Computed values

compound & symmetry & functional & result \\
\hline
thorium ruthenium carbide Th2Ru6C5 & No. 127 & DFT (r2SCAN) & Drude plasma frequency 2.86 eV; Fermi velocity vF (rms) 2.83 ×10⁵ m/s; interconnect figure of merit ρλ 18.8 ×10⁻¹⁶ Ω m²; ωp,min 2.47 eV; largest principal plasma frequency 3.53 eV; ρ × λ (best axis) 13.2 ×10⁻¹⁶ Ω m² \\
Sc-Ni-Ir compound Sc2NiIr & No. 123 & DFT (r2SCAN) & minimum scandium–nickel bond distance d_min 2.74 Å; minimum scandium–iridium bond distance d_min 2.77 Å \\
Y-Hf-Rh compound YHf2Rh2 & No. 139 & DFT (r2SCAN) & interband contribution to ε2 at 3 eV 14; interband contribution to ε2 at 5 eV 10 \\
Zr-Mn-In compound Zr6MnIn2 & No. 189 & DFT (r2SCAN) & formation enthalpy -0.2 eV per atom \\
calcium orthoborate (Ca3(BO3)2) & No. 167 & DFT (r2SCAN) & CBM effective mass 0.54 mₑ \\
Ti-Zn compound TiZn5 & No. 71 & DFT (r2SCAN) & resistivity–mean free path product along the worst axis 21.8 ×10⁻¹⁶ Ω m² \\
NaLi6IrO6 & C2/m & DFT (r2SCAN) & electron effective mass for density of states calculations 8.2 mₑ; conduction-band effective DOS at 300 K 5.9e+20 cm^-3; spacing of the two lowest conduction bands in the spin channel of the CBM 0.06 eV; valence-band hole effective mass 16 mₑ; valence band DOS mass 17 mₑ; valence-band effective DOS at 300 K 1.8e+21 cm^-3 \\
Pr2Sc3Si4 & Pnma & DFT (r2SCAN) & Pr 5d electron count per atom (filled states) 2.3; EF-referenced center of mass of the occupied Pr 5d partial DOS -2.19 eV; Sc 3d electron count per atom (filled states) 1.8; EF-referenced center of mass of the occupied Sc 3d partial DOS -1.75 eV; Si 3p electron count per atom (filled states) 3.1; EF-referenced center of mass of the occupied Si 3p partial DOS -2.43 eV \\